crystal & symmetry & case & functional & remark & result \\
\hline
Cs1 Na2 Rb1 S2 & P4mm & neutral S monovacancy (site 1 of 2), 48-atom supercell, referenced to the pure elements & N12 & doubtful: it includes the strain energy of another functional's geometry & defect formation energy 3.71 eV \\
(10$\bar{1}$0)-oriented Ga1 Mg2 surface & P$\bar{6}$2m & d$_{slab}$ = 20.1 Å & r2SCAN+SOC & doubtful: it includes the strain energy of another functional's geometry & surface energy 0.81 J/m2 \\